Computed values

r2SCAN+D3(BJ) run on TiSeTe in P6_3mc finished: density of states within about 0.2 eV of the Fermi energy = 0.390 states/eV per atom
BEEF-vdW run on In3Te4 in R-3m finished: density of states within about 0.2 eV of the Fermi energy = 0.243 states/eV per atom
PBEsol run on Ta3Si in Pm-3m finished: density of states within about 0.2 eV of the Fermi energy = 0.969 states/eV per atom, average Fermi velocity = 3.118 10⁵ m/s, directionally averaged bare plasma frequency = 4.973 eV, bulk resistivity × MFP, directional mean = 8.380 10⁻¹⁶ Ω m²
HSE06 run on Ti3Mo3Al2 in Pmm2 finished: density of states within about 0.2 eV of the Fermi energy = 0.949 states/eV per atom
HSE06 run on A15 Ta3Au, (001) in-plane biaxial strain of +1% finished: density of states within about 0.2 eV of the Fermi energy = 1.070 states/eV per atom, energy relative to the unstrained structure = 4.864 meV atom⁻¹, mean in-plane stress (negative in compression) = 4.491 GPa
r2SCAN run on CuAsTe in Pmn2_1 finished: density of states within about 0.2 eV of the Fermi energy = 0.401 states/eV per atom, directionally averaged bare plasma frequency = 4.092 eV, bulk resistivity × MFP, directional mean = 17.72 10⁻¹⁶ Ω m²
PBEsol run on L12 Pt3Ag in Pm-3m, ε_[110] = -1%, uniaxial (remark: doubtful) finished: density of states within about 0.2 eV of the Fermi energy = 0.908 states/eV per atom
rVV10 run on tin monotelluride in P6_3mc finished: density of states within about 0.2 eV of the Fermi energy = 0.055 states/eV per atom
LDA run on CaLuS2 in P4/mmm, lattice parameters set to CaLaS2 values finished: density of states within about 0.2 eV of the Fermi energy = 0.321 states/eV per atom, average Fermi velocity = 7.221 10⁵ m/s
LDA run on Cu2Ag in Cmcm finished: density of states within about 0.2 eV of the Fermi energy = 0.310 states/eV per atom
HISS run on MnNiCu2 in I4/mmm, lattice parameters set to MnPtCu2 values finished: density of states within about 0.2 eV of the Fermi energy = 0.271 states/eV per atom, spin polarization near EF = -14.71 %, max. atomic spin moment ms = 4.398 μB
PBEsol+SOC run on Sc2ZrZn6 in P6/mmm finished: density of states within about 0.2 eV of the Fermi energy = 0.770 states/eV per atom
r2SCAN+rVV10 run on IrCoAl2 in Fm-3m finished: density of states within about 0.2 eV of the Fermi energy = 0.402 states/eV per atom, average Fermi velocity = 3.376 10⁵ m/s
BEEF-vdW run on CuSn2Sb in R3m finished: density of states within about 0.2 eV of the Fermi energy = 0.490 states/eV per atom
r2SCAN run on TiPtAuLi in I-4m2, lattice parameters set to TiPtAuCu values (remark: doubtful: the average over energy may be far from the value at the Fermi level itself, and can even change the other way) finished: density of states within about 0.2 eV of the Fermi energy = 0.329 states/eV per atom, average Fermi velocity = 2.903 10⁵ m/s
LDA+SOC run on Al3BSb4 in R3m finished: density of states within about 0.2 eV of the Fermi energy = 0.030 states/eV per atom